{"compound": "PdCd2", "space_group": "I4/mcm", "method": "r²SCAN", "remark": "doubtful: it includes the strain energy of another functional's geometry", "formation energy [eV per atom]": -0.28}
{"compound": "Pt3NiGe2Si2", "space_group": "Pm", "method": "SevenNet-0 (machine-learned potential)", "formation energy [eV per atom]": -0.57}
{"compound": "VNiAs", "space_group": "Pnma", "method": "GGA-PBE", "formation energy [eV per atom]": -0.40}
{"compound": "SbGa3P4", "space_group": "R3m", "method": "SevenNet-0 (machine-learned potential)", "formation energy [eV per atom]": -0.25}
{"compound": "MgZn4CuO6", "space_group": "P3m1", "method": "GGA-PBE", "formation energy [eV per atom]": -1.44}
{"compound": "InSb3S6", "space_group": "R3m", "method": "vdW-DF-C09", "formation energy [eV per atom]": -0.52}
{"compound": "HfZr2TiN4", "space_group": "Pmm2", "method": "r²SCAN", "formation energy [eV per atom]": -1.90}
{"compound": "fluorite-type PtSn2", "space_group": "Fm-3m", "method": "revPBE", "formation energy [eV per atom]": -0.42}